Computed values

1. InCoI3 [#12]: r2SCAN+rVV10 directionally averaged hole effective mass (harmonic mean) 2.591 m_e, maximum local spin moment 2.445 μ_B
2. Bi6TeO12 [#148]: MS2 directionally averaged hole effective mass (harmonic mean) 1.272 m_e
3. ordered Sn0.5Si1.5O3 [#146]: rev-vdW-DF2 (remark: doubtful: two programs disagree under rev-vdW-DF2) directionally averaged hole effective mass (harmonic mean) 0.545 m_e
4. Li5HF4 [#166], (0001) plane strained biaxially by +4.5%: mBJ directionally averaged hole effective mass (harmonic mean) 3.284 m_e
5. LiAg2PSe4 [#82]: SOGGA directionally averaged hole effective mass (harmonic mean) 0.837 m_e
6. Sc2Hg3Sb4 [P-43m], +3.6% uniaxial strain along [110], other dimensions held: r²SCAN directionally averaged hole effective mass (harmonic mean) 0.137 m_e, energy difference ΔE with respect to the unstrained lattice 8.525 meV atom⁻¹, tension-positive uniaxial stress 2.377 GPa
7. C4H4TlI3N2 [P-1], at 4 GPa: N12 (remark: doubtful) directionally averaged hole effective mass (harmonic mean) 2.742 m_e
8. LiAlO2 [P63/mmc], at 8 GPa: r²SCAN directionally averaged hole effective mass (harmonic mean) 1.239 m_e
9. 2H-LiTaS2, -0.5% uniaxial strain parallel to [1-100]: GGA-PBEsol directionally averaged hole effective mass (harmonic mean) 0.618 m_e, energy difference ΔE with respect to the unstrained lattice 0.277 meV atom⁻¹, tension-positive uniaxial stress -0.985 GPa
10. LaAlOSe2 [#129]: mBJ directionally averaged hole effective mass (harmonic mean) 0.562 m_e
11. ordered Ge0.2Si0.8C [#8]: GFN1-xTB (tight binding) directionally averaged hole effective mass (harmonic mean) 0.699 m_e, Voigt–Reuss–Hill shear modulus 131.6 GPa, VRH-averaged elastic modulus E 322.8 GPa, ν (Hill average) 0.226, empirically estimated Vickers hardness 19.87 GPa
12. KCO2H [#63], ε_biax = +2% in the (100) plane, all other strains zero: GGA-PBEsol directionally averaged hole effective mass (harmonic mean) 2.338 m_e, median optical transition energy 11.70 eV, energy difference ΔE with respect to the unstrained lattice 0.863 meV atom⁻¹, mean biaxial stress (tension positive) 0.789 GPa
13. BaSnTi2O6 [#8]: GGA-PBEsol (remark: doubtful: it relaxed to a cell whose proportions differ from the given one's by over 8%) directionally averaged hole effective mass (harmonic mean) 2.168 m_e
14. ZnInAsSe [#160]: AK13 directionally averaged hole effective mass (harmonic mean) 0.232 m_e, median optical transition energy 4.956 eV
15. carbon diselenide [#64], P = 4 GPa: r2SCAN+D3(BJ) (remark: doubtful) directionally averaged hole effective mass (harmonic mean) 0.409 m_e
16. CaMgLa2O5 [#71]: rSCAN directionally averaged hole effective mass (harmonic mean) 1.381 m_e
17. SrZnOTe [P63mc]: GGA-PBEsol directionally averaged hole effective mass (harmonic mean) 0.305 m_e, Voigt–Reuss–Hill shear modulus 25.37 GPa, VRH-averaged elastic modulus E 65.33 GPa, C11 100.2 GPa, C12 47.13 GPa
18. TaIrCuIn [#216]: WC (remark: doubtful: the gap is so narrow that the bands may be inverted) directionally averaged hole effective mass (harmonic mean) 0.775 m_e
19. Mg3Zn3S2Se4 [#156], P = 4 GPa: r²SCAN directionally averaged hole effective mass (harmonic mean) 0.467 m_e
20. C12H6N2O2S [#14], P = 6 GPa: r2SCAN+D3(BJ) (remark: doubtful: the cell isn't fully relaxed) directionally averaged hole effective mass (harmonic mean) 1.905 m_e
21. carbon dioxide [#167]: r2SCAN+rVV10 (remark: doubtful) directionally averaged hole effective mass (harmonic mean) 4.371 m_e
22. C22H25Br2NO2S2Si [#2]: optB88-vdW directionally averaged hole effective mass (harmonic mean) 3.587 m_e
23. RbCN [#59]: r²SCAN directionally averaged hole effective mass (harmonic mean) 3.679 m_e, Voigt–Reuss–Hill shear modulus 4.52 GPa, VRH-averaged elastic modulus E 12.33 GPa, ν (Hill average) 0.363, longitudinal acoustic velocity (polycrystalline average) 2.996 km s⁻¹
24. K2Se5 [C2/m]: r²SCAN directionally averaged hole effective mass (harmonic mean) 0.466 m_e
25. Cs2H2Te [#15], ε_biax = +2% in the (010) plane, all other strains zero: GGA-PBEsol (remark: doubtful) directionally averaged hole effective mass (harmonic mean) 1.957 m_e
26. MgHg5S6 [#155]: TASK directionally averaged hole effective mass (harmonic mean) 0.659 m_e
27. NaLiHfF6 [#149]: WC (remark: doubtful) directionally averaged hole effective mass (harmonic mean) 2.473 m_e
28. CsLaPbF6 [#150], P3 configuration, 40% heteroatomic pairs: r²SCAN (remark: doubtful) directionally averaged hole effective mass (harmonic mean) 4.130 m_e
29. C17H10N5O8Se4 [#2], fixed C17H10N5O8S4 cell: rVV10 directionally averaged hole effective mass (harmonic mean) 1.959 m_e
30. C4H12F4O2Se2Sn2 [#2], P = 0.5 GPa: r2SCAN+D3(BJ) directionally averaged hole effective mass (harmonic mean) 2.155 m_e
31. LiNbO3-type zinc tin trioxide [#161]: HSE06 (remark: doubtful) directionally averaged hole effective mass (harmonic mean) 2.405 m_e
32. CsGaSe3 [#9]: GGA-PBEsol directionally averaged hole effective mass (harmonic mean) 1.281 m_e